Calculated properties

Task: estimate the RPBE-D3//r²SCAN+rVV10 result for SF₆ adsorbate on hydroxylated hexagonal wurtzite ZnO(10-10) with surface densities of 3.0 nm⁻² terminal OH, 3.0 nm⁻² bridging OH and 3.0 nm⁻² H₂O (molecular adsorbate, areal density 0.75 nm⁻²) (remark: not checked against measurements).
Answer: adsorption energy (negative if bound) -0.25 eV